First-principles data

When Rh at the Ir position in Ir$_{4}$InSe$_{8}$ in I-4m2 (1 in 8) is calculated with OFR2, the average DOS within approximately ±0.4 eV of the Fermi level is 0.491 states/eV per atom.
When Mg2MnAu9 in P4/mmm is calculated with rMS-RPBEl (remark: doubtful), the average DOS within approximately ±0.4 eV of the Fermi level is 0.316 states/eV per atom.
We ran HSE06 on a neutral In vacancy (13-fold site) in Ni$_{6}$AuAg$_{3}$In$_{2}$ in P3m1 (36-atom cell) and found that its average DOS within approximately ±0.4 eV of the Fermi level is 0.490 states/eV per atom.
When CoPd$_{7}$ in Fm-3m is calculated with BEEF-vdW, the average DOS within approximately ±0.4 eV of the Fermi level is 1.397 states/eV per atom, the electron spin polarization in an energy window around E$_{F}$ is -42.25 % and the largest local magnetic moment (spin contribution) is 2.156 μ_B.
We ran LDA on SrCuTiH6 in F-43m and found that its average DOS within approximately ±0.4 eV of the Fermi level is 0.606 states/eV per atom, its electron spin polarization in an energy window around E$_{F}$ is 60.58 % and its largest local magnetic moment (spin contribution) is 0.688 μ_B.
When Si substituting for Fe (next to 8 Fe) in D03 Fe3Ga in Fm-3m (16.7% Si) is calculated with AM05, the average DOS within approximately ±0.4 eV of the Fermi level is 0.924 states/eV per atom, the electron spin polarization in an energy window around E$_{F}$ is 17.61 %, the total spin moment m$_{s}$ of the cell is 2.691 μ_B and the largest local magnetic moment (spin contribution) is 2.279 μ_B.
We ran TASK on Hg at the In position (3-fold site) in IrIn$_{3}$ in Cmcm (1 in 18) and found that its average DOS within approximately ±0.4 eV of the Fermi level is 0.349 states/eV per atom.
We ran r2SCAN on neutral antisite Zn on the Pt sublattice in Pt$_{2}$PdZn$_{4}$ in I4/mmm (28-atom cell) and found that its average DOS within approximately ±0.4 eV of the Fermi level is 0.274 states/eV per atom.
We ran optB88-vdW on a neutral H interstitial in YPd6Al in P4/mmm (32-atom cell) and found that its average DOS within approximately ±0.4 eV of the Fermi level is 0.574 states/eV per atom.
We ran LDA (VWN) on Ir at the Co position in ScHfRuCo in F-43m (1 in 8) and found that its average DOS within approximately ±0.4 eV of the Fermi level is 0.493 states/eV per atom and its largest local magnetic moment (spin contribution) is 0.000 μ_B.
We ran LDA on Ni$_{2}$CuAgInSn in Amm2 and found that its average DOS within approximately ±0.4 eV of the Fermi level is 0.481 states/eV per atom.
When PtPd$_{5}$Ag$_{4}$ in P4/mmm is calculated with PBEsol, the average DOS within approximately ±0.4 eV of the Fermi level is 0.867 states/eV per atom.
When neutral antisite Se on the Te sublattice (site 2 of 4) in In$_{6}$GaTe$_{4}$Se$_{3}$ in Cm (42-atom cell) is calculated with MS-PBEl, the average DOS within approximately ±0.4 eV of the Fermi level is 0.380 states/eV per atom.
We ran HSE06 on Ga at the Ge position (next to 5 Ge, 1 Ta and 4 Ti) in Ti$_{2}$TaGe$_{6}$ in C222 (1 in 24) and found that its average DOS within approximately ±0.4 eV of the Fermi level is 0.289 states/eV per atom.
We ran HSE06 on Sc at the Ca position (15-fold site) in Ca$_{3}$Cu$_{8}$Ga$_{3}$ in P-1 (1 in 6) and found that its average DOS within approximately ±0.4 eV of the Fermi level is 0.346 states/eV per atom.
We ran r2SCAN on Sr5As3 in P63/mcm and found that its average DOS within approximately ±0.4 eV of the Fermi level is 0.246 states/eV per atom.
We ran r2SCAN on neutral antisite Nb on the Ta sublattice (14-fold site) in Ta$_{2}$NbW$_{4}$ in Cm (28-atom cell) and found that its average DOS within approximately ±0.4 eV of the Fermi level is 0.638 states/eV per atom.
We ran PBEsol on Al at the Ge position (next to 6 Fe and 3 Ta) in TaFeGe in P-62m (11.1% Al) and found that its average DOS within approximately ±0.4 eV of the Fermi level is 0.594 states/eV per atom, its electron spin polarization in an energy window around E$_{F}$ is -6.84 %, its total spin moment m$_{s}$ of the cell is 12.2 μ_B and its largest local magnetic moment (spin contribution) is 1.377 μ_B.
We ran r2SCAN+rVV10 on SrMgAl4 in P-3m1 (remark: doubtful) and found that its average DOS within approximately ±0.4 eV of the Fermi level is 0.465 states/eV per atom.
When BaCaMgAu$_{2}$ in I-4m2 is calculated with r2SCAN+SOC, the average DOS within approximately ±0.4 eV of the Fermi level is 0.575 states/eV per atom.
When a neutral Mg vacancy (14-fold site) in Mg$_{3}$ZrPd$_{4}$ in P4/mmm (32-atom cell) is calculated with r2SCAN, the average DOS within approximately ±0.4 eV of the Fermi level is 0.484 states/eV per atom.
When neutral interstitial Sr in SrCa$_{3}$Zn in Cm (30-atom cell) is calculated with r2SCAN, the average DOS within approximately ±0.4 eV of the Fermi level is 1.036 states/eV per atom.
We ran HSE06 on substitutional S on the O site in MoTiBa₂O₆ in No. 139 (1 of 18 replaced) (remark: doubtful: the cells may differ in a second way, such as a distortion that only some of them made, so their differences needn't come from the stated change) and found that its average DOS within approximately ±0.4 eV of the Fermi level is 0.178 states/eV per atom.
When Nb substituting for Ta in Ta2WVS8 in P-6m2 (1 in 6) is calculated with HSE06+D3(BJ), the average DOS within approximately ±0.4 eV of the Fermi level is 0.155 states/eV per atom, the electron spin polarization in an energy window around E$_{F}$ is -34.60 % and the largest local magnetic moment (spin contribution) is 1.139 μ_B.
We ran PBEsol+D3(BJ) on a neutral Bi vacancy in YbBi$_{2}$O$_{4}$I in P4/mmm (32-atom cell) and found that its average DOS within approximately ±0.4 eV of the Fermi level is 0.880 states/eV per atom.
We ran vdW-DF3-opt1 on O at the N position in Ta$_{4}$Al$_{2}$CN in P-3m1 (1 in 4) and found that its average DOS within approximately ±0.4 eV of the Fermi level is 0.359 states/eV per atom.
When neutral antisite Se on the S sublattice (next to 3 Sn) in TaSn$_{2}$S$_{2}$Se$_{4}$ in P3m1 (36-atom cell) is calculated with SCAN+rVV10, the average DOS within approximately ±0.4 eV of the Fermi level is 0.236 states/eV per atom.
We ran HISS on a neutral Mg-on-Au antisite in Cu₂AuMg in No. 123 (32 atoms per supercell) and found that its average DOS within approximately ±0.4 eV of the Fermi level is 0.237 states/eV per atom.
When Ta$_{2}$Si$_{3}$C$_{5}$ in Cm is calculated with r2SCAN, the average DOS within approximately ±0.4 eV of the Fermi level is 0.347 states/eV per atom.
When Pd$_{6}$AgSb in P4/mmm is calculated with PBEsol, the average DOS within approximately ±0.4 eV of the Fermi level is 0.792 states/eV per atom.
We ran LDA on a neutral H interstitial in SrAlSi2 in P-3m1 (32-atom cell) and found that its average DOS within approximately ±0.4 eV of the Fermi level is 0.214 states/eV per atom.
When a neutral Te vacancy in MgPd$_{5}$Te in P4/mmm (28-atom cell) is calculated with r2SCAN+SOC, the average DOS within approximately ±0.4 eV of the Fermi level is 0.497 states/eV per atom.